First-principles data

r2SCAN predicts that a Zn atom (bonded to 3 O; to 4 O without the defect; 3.75 Å from the defect) at interstitial H (charge -1; as H on metal; nearest metals In at 1.8 Å, In at 2.2 Å, Zn at 2.4 Å, Ga at 3.1 Å and Ga at 3.3 Å) in amorphous InGaZnO4 (a-InGaZnO4) (remark: such values missed their lab check; a learned potential made the glass; usually not the lowest form at this charge; includes a lasting rearrangement of the glass) has a C_Q(⁶⁷Zn) of 56.0 MHz and an electric-field-gradient (EFG) asymmetry η of 0.40.
HSE06 predicts that Ni_Al in InAlP2 (P-4m2) (chemical potentials referenced to the elemental phases) (remark: a hybrid suits this metal reservoir poorly; not checked against measurements) has a ΔHf (EF = E_VBM + Eg/2) of 1.48 eV, a most stable charge state with the Fermi level at midgap of -1 e, a formation energy in the 0 charge state with the Fermi level at the valence band maximum of 2.34 eV, a formation energy in the -1 charge state with the Fermi level at the valence band maximum of 2.61 eV and a formation energy in the -2 charge state with the Fermi level at the valence band maximum of 4.38 eV.
HSE06 on r2SCAN geometries predicts that an O atom (bonded to 1 In, 1 Ga and 2 Zn at 1.89 to 2.30 Å) in amorphous In-Ga-Zn oxide (In:Ga:Zn = 1:2:1) (defect-free, quenched sample 7) (remark: such values missed their lab check; a learned potential made the glass) has a C_Q (e²qQ/h) of ¹⁷O of -3.47 MHz.
G0W0@ωB97X-D3(BJ)//ωB97X-D3(BJ) gives gaseous SnH3(iPr) (name: trihydrido(isopropyl)tin) a negative of the energy of occupied level 1 relative to vacuum, counted from the highest, degenerate levels grouped of 9.8 eV.
r2SCAN predicts that Zn diffusion along the Σ17 (410)[001] symmetric tilt grain boundary in fcc Cu (remark: this method missed its lab check) has an Arrhenius activation energy for diffusion along [001], including any point-defect formation term of 0.66 eV and an Arrhenius activation energy for diffusion along [1-40], including any point-defect formation term of 1.29 eV.
detailed balance with unit sticking on r2SCAN+rVV10//rev-vdW-DF2 predicts that AlH2(Me-amd) adsorbed on Al-terminated NiAl(100) (Me-amd: N,N'-dimethylacetamidinate) (remark: the same calculation in rev-vdW-DF2 missed its lab check on binding energies) has a log10 k_des (s⁻¹) at 200 °C of -21.0, a log10 k_des (s⁻¹) at 300 °C of -13.6 and a log10 k_des (s⁻¹) at 400 °C of -8.5.
HSE06 gives an O vacancy with added H near the interface of SiO2 on the polar faces of GaN (1.2 Å into the amorphous SiO2 from interface 1, the Ga face, (0001), of GaN against SiO2) (remark: one site in one model) a total spin moment in charge state 0 of 1 μ_B, a distance from the H atom to its nearest bonded neighbor, Si, in the 0 charge state of 1.533 Å, a partial charge of the hydrogen atom from intrinsic atomic orbitals, charge state 0 of -0.22 e and a highest Hirshfeld atomic spin density, on Ga, q = 0 of 0.51 μ_B.
PBEsol predicts that a single Pt adatom on Ir(110) (remark: the same calculation in r2SCAN+rVV10 missed its lab check on barriers) has an activation energy for adatom hopping along the easiest direction of 0.974 eV, an Ed (hopping, second easiest direction) of 1.529 eV and an Ea for exchange with a surface atom of 1.281 eV.
r2SCAN predicts that an excess Ir atom in non-crystalline LaAlO3 (charge state 0, averaged over cells) (remark: not checked against measurements; a learned potential made the glass) has a diffusion barrier for 10 Å of travel starting at the global-minimum site of 1.87 eV.
HISS predicts that Au_Si–Ga_Si in diamond cubic Si (Fd-3m) (net magnetization 2 μB (q = 0), 1 μB (q = -1)) (remark: the spin is unsure; such barriers missed their lab check, and real ones can be far lower) has a Marcus barrier for electron capture in charge state 0 of 0.26 eV and a Marcus barrier height for hole trapping at the defect with charge -1 of 0.65 eV.
HSE06 gives N_i in cubic Sc2O3 (Ia-3) (remark: a lower state may be missing; the guest may have taken a host atom's site; the host's gap may be too narrow; this method missed its lab check) an ε(-1/-3) − Ev of 3.54 eV and an Ec − ε(-1/-3) of 2.17 eV.
optB86b-vdW gives monolayer HfSe2 on a polar monolayer of α-In2Se3-type Al2Se3 (1×1 on 1×1 cells, the polar layer strained to fit, as the polar layer's dipole switches from away from HfSe2 to toward it) (remark: not checked against measurements; rough, as the gap is nearly or fully closed) a change in the electrostatic potential jump across the slab (upper minus lower vacuum) of 3.177 V, a shift of the HfSe2 valence band maximum relative to that of the polar layer of -1.433 eV, a change in conduction band offset (HfSe2 CBM minus polar-layer CBM) of -1.362 eV and an atom-averaged electrostatic potential shift, HfSe2 minus polar layer of 1.418 V.
rev-vdW-DF2//r2SCAN+rVV10 gives the ligand transfer O* + TiF4 → O-TiF3* + F*, which hands F to a top Sn atom (originally bonded to 5 O) on bare r-SnO2(110) (r = rutile) (periodic surface cell, 1.29 nm² in area) (remark: not checked against measurements; a higher saddle may lie on the way; sensitive to the slab's thickness; the saddle may be that of another motion) an intrinsic activation energy (relative to the adsorbed reactant) of 0.26 eV, a relative energy of the transition state, with the separated reactants as zero of -1.44 eV, an Eb,rev of 0.13 eV and an overall activation energy, taken as the largest climb from any state to a later one of 0.26 eV.
PBEsol on HSE06 geometries predicts that La_Hf–W_Hf in HfZrO4 (Pc) (polar orthorhombic phase, Hf and Zr in alternate (001) planes, charge -2, spin 3/2, about C1 symmetry, nucleus: Hf with 7 O at 2.03 to 2.28 Å, 3.78 Å from the atom with the most spin) has a Voronoi atomic spin population ρ of 0.012 electrons.
r2SCAN+rVV10 predicts that the band of the bend of OH bonded to Hf (one mode per cell) at the reacting site before the step OH* + MeSO3H → O3SMe* + H2O on HfO2(-111) (monoclinic, hydroxylated, terminal OH 2.3/nm², bridging OH 2.3/nm²) (computational cell 1.3 nm² in area) (remark: such values missed their lab check in r2SCAN+rVV10) has a harm. freq. of 689 1/cm.
r2SCAN on r2SCAN+rVV10 geometries predicts that one Cl2 molecule in organosilicate glass (SiCOH) with one methyl group to each Si (modelled as Si22C22O33H66) (at one cell's lowest site, centred 2.24 Å from the nearest atom of the undisturbed glass, closest contact Cl to O 2.68 Å) (remark: not checked against measurements; the glass is a bond-switching model; for the intact gas, which may also react with the glass) has an insertion energy (from the gas phase, negative when bound) of 0.02 eV.